Calculated properties

## Ag2YSi2 in I4/mmm, Ti_Y center, site fraction 1/5
r2SCAN+rVV10 results
near-Fermi-level density of states (DOS, window half-width ≈ 0.4 eV): 0.260 states/eV per atom
degree of spin polarisation around E_F: 14.65 %
largest atomic spin magnetic moment: 1.087 μB